DFT results

a-In-Ga-Zn-O (In:Ga:Zn = 4:2:3) containing an H_i defect, sample #2 (168 atoms), Fermi level at the CBM, relative to ½H<sub>2</sub>; DD-PBE0 (remark: a learned potential made the glass; not checked against measurements; includes a lasting rearrangement of the glass); formation energy at the most stable site (charge -1, as a hydroxyl beside two trapped electrons): -0.07 eV